DFT results

Crystal, Space group, System, lab value, Theory, Result
TiAlAg2, #63, -, -, PET-OMat-S (machine-learned potential), atomic volume 17 Å3/atom
ZrAgZn2, #216, -, -, MS2, atomic volume 17 Å3/atom
Li3BiSe3S, #8, -, -, RS-DDH, calculated bandgap energy 1.7 eV
CsHgBiBr3Cl3, P1, on the lattice of RbHgBiBr3Cl3, -, r2SCAN0, calculated smallest valence-to-conduction band gap at the same k-point 4.898 eV
HfNbO4, #119, at 8 GPa, -, r²SCAN, atomic volume 13 Å3/atom
ZnY3N, #47, -, -, HSE, min. optical phonon freq. at Γ (imag. as negative) 67.23 cm^-1
Zr6CuAg, Pm-3, -, -, GGA-PBEsol, intrinsic resistivity at 300 K 72 μΩ-cm
chalcopyrite copper indium disulfide, #122, at 4.5 GPa, "CuInS2 (chalcopyrite, I-42d) at ambient pressure: thermal conductivity 3.7 W/(m K)", GGA-PBEsol, "min. optical phonon freq. at Γ (imag. as negative) 62.94 cm^-1; direction-averaged lattice contribution to the thermal conductivity at 300 K 9.731 W m-1 K-1; κ_ph(300 K) perpendicular to the c axis 9.548 W m-1 K-1; κ_L,c(300 K) 10.10 W m-1 K-1; isotopically pure lattice thermal conductivity κ_pure at 300 K, averaged over x, y and z 9.809 W m-1 K-1"